At the r2SCAN+D3(BJ) level, triclinic In<sub>2</sub>AlGa<sub>3</sub>Sb<sub>6</sub> (space group P1, triclinic) shows a hole effective mass (harmonic mean over directions) of 0.069 mₑ.
At the DFT-r2SCAN level, CsLiSe (space group P4/nmm) shows an average electronic part of the relative permittivity of 4.051, a long-wavelength index of refraction (isotropic average) of 2.013 and an extraordinary minus ordinary refractive index of -0.061.
According to HLE16, tetragonal CuHg<sub>2</sub>GaS<sub>4</sub> (space group I-4, tetragonal) has a hole effective mass (harmonic mean over directions) of 0.477 mₑ.
According to DFT-HSE06, BeSiB (space group F-43m) has a computed energy band gap of 0.0 eV.
At the DFT-r2SCAN level, rhombohedral Ga<sub>3</sub>AlN<sub>4</sub> (space group R3m, rhombohedral) (uniaxial strain ε = +0.8% along [11-20]) shows a minimum optical phonon frequency ω<sub>min</sub> at the Γ point (imaginary modes negative) of 107.1 cm-1.
According to PET-OMat-S (machine-learned potential), tetragonal BeZnS<sub>2</sub> (space group P-4m2, tetragonal) (biaxially strained by -3% in the (001) plane) has an average volume per atom of 17 Å³ per atom.
At the PET-MAD-S 1.6 (machine-learned potential) level, TiOs2Sn (space group Fm-3m) shows a longitudinal sound speed in the polycrystalline material of 5.363 km s⁻¹, a speed of sound (shear waves, polycrystal) of 3.145 km s⁻¹ and a Debye temperature from elastic constants of 415.9 K.
At the DFT-HSE06 level, CrPt2 (space group Immm) (remark: not the ground state; doubtful) shows a speed of sound (shear waves, polycrystal) of 2.790 km s⁻¹ and a Debye temperature from elastic constants of 386.4 K.
According to DFT-PBEsol, monoclinic Sc<sub>4</sub>InAlN<sub>6</sub> (space group C2/m, monoclinic) has a total (electronic + ionic) dielectric constant of 44.
According to DFT-HSE06, tetragonal PdNi<sub>2</sub>Cd<sub>3</sub> (space group P4/mmm, tetragonal) has a computed energy band gap of 0.0 eV.
At the LDA+U level, triclinic Sr<sub>2</sub>MoWO<sub>6</sub> (space group P-1, triclinic) (remark: doubtful: it includes the strain energy of another functional's geometry) shows an enthalpy of mixing ΔH<sub>mix</sub> from the C2/m end members SrMoO<sub>3</sub> and SrWO<sub>3</sub> of -11.41 meV per atom.
At the SOGGA level, tetragonal Au<sub>2</sub>InSn<sub>2</sub>Sb (space group P-4m2, tetragonal) shows an electronic density of states near the Fermi level (within about 0.2 eV) of 0.413 states/eV per atom.
At the DFT-HSE06 level, Ru2CuZn (space group P4mm) shows a computed energy band gap of 0.0 eV.
At the DFT-PBEsol level, rhombohedral LiIn<sub>2</sub>NbO<sub>6</sub> (space group R3, rhombohedral) (remark: without LO-TO splitting) shows a top zone-centre optical mode of 719 cm-1.
According to DFT-PBEsol, α-NbPd<sub>3</sub> (biaxially strained by -1% in the (110) plane) (remark: without LO-TO splitting) has a top zone-centre optical mode of 225 cm-1.
At the DFT-r2SCAN level, monoclinic Ca<sub>4</sub>ZnCdAs<sub>4</sub> (space group Cm, monoclinic) shows a total (electronic + ionic) dielectric constant of 17.
At the DFT (LDA) level, cubic CuSbSn (space group F-43m, cubic) (remark: without LO-TO splitting) shows a top zone-centre optical mode of 117 cm-1.
According to DFT-r2SCAN, monoclinic NaLiCdO<sub>2</sub> (space group C2/m, monoclinic) (biaxially strained by +0.75% in the (001) plane) has an average volume per atom of 13 Å³ per atom.
According to DFT-r2SCAN, rhombohedral SrIrF<sub>6</sub> (space group R-3, rhombohedral) (remark: doubtful: it relaxed to a cell whose proportions differ from the given one's by over 8%) has a formation energy from the elements of -2.6 eV per atom.
According to PBEsol on HSE06 bands + spin-orbit coupling, BeH2 (space group I-42d) has a hole mobility perpendicular to the c axis at room temperature of 72.62 cm2/V·s, a 300 K hole mobility along the crystallographic c axis of 90.30 cm2/V·s, a hole mobility along the stress direction at room temperature of 72.62 cm2/V·s and an average hole mobility perpendicular to the stress at room temperature of 81.46 cm2/V·s.
According to PET-OMat-S (machine-learned potential), orthorhombic AgInSeS (space group I2<sub>1</sub>2<sub>1</sub>2<sub>1</sub>, orthorhombic) has a formation energy from the elements of -0.4 eV per atom.
At the DFT-r2SCAN level, monoclinic WAs<sub>2</sub> (space group C2/m, monoclinic) (biaxially strained by -1.2% in the (010) plane) shows an electronic density of states near the Fermi level (within about 0.2 eV) of 0.367 states/eV per atom, an elastic strain energy of 5.579 meV per atom and an average in-plane stress (tensile positive) of -4.335 GPa.
At the DFT-PBEsol level, rhombohedral Cd<sub>5</sub>S<sub>2</sub>Se<sub>3</sub> (space group R3m, rhombohedral) (biaxially strained by -0.5% in the (0001) plane) shows an average volume per atom of 27 Å³ per atom.
According to DFT-r2SCAN, CoNiGe4 (space group R-3m) (at 2.5 GPa) has a volumetric change of -1.815 %.
At the DFT-PBEsol level, orthorhombic Pb<sub>3</sub>CdSn<sub>2</sub>Se<sub>6</sub> (space group Amm2, orthorhombic) shows an average volume per atom of 27 Å³ per atom.
According to rVV10, HfMoSe3Te (space group No. 156) has an electronic density of states near the Fermi level (within about 0.2 eV) of 0.359 states/eV per atom, an arithmetic mean of the Voigt and Reuss shear moduli of 12.92 GPa, an E<sub>Hill</sub> of 34.75 GPa, an elastic stiffness constant C<sub>11</sub> of 76.01 GPa, an elastic stiffness constant C<sub>12</sub> of 46.26 GPa and an elastic stiffness constant C<sub>13</sub> of 14.79 GPa.
At the PET-OMAD-S+D3(BJ) (machine-learned potential) level, rhombohedral MgHgS<sub>2</sub> (space group R-3m, rhombohedral) (biaxially strained by +0.5% in the (0001) plane) shows an elastic strain energy of 0.284 meV per atom and an average in-plane stress (tensile positive) of 0.386 GPa.
According to PET-OMat-S (machine-learned potential), ε-TaN (space group P-62m, hexagonal) (+1.6% biaxial (0001) strain at constant perpendicular cell length) has an elastic strain energy of 13.14 meV per atom and an average in-plane stress (tensile positive) of 10.99 GPa.
According to DFT-PBEsol, monoclinic Sr<sub>2</sub>CaZn<sub>2</sub>P<sub>4</sub> (space group C2/m, monoclinic) has a formation energy from the elements of -0.9 eV per atom.
According to PET-OMAD-S (machine-learned potential), Rb2AuCl (space group Cmcm) (-2.4% uniaxial strain along [010]) has a minimum optical phonon frequency ω<sub>min</sub> at the Γ point (imaginary modes negative) of 25.07 cm-1.
According to DFT-HSE06, Au4SiP (space group R-3m) has a computed energy band gap of 0.0 eV.
According to PET-MAD-S 1.6 (machine-learned potential), rhombohedral BeHgS<sub>2</sub> (space group R3m, rhombohedral) has a bulk modulus of 68 GPa.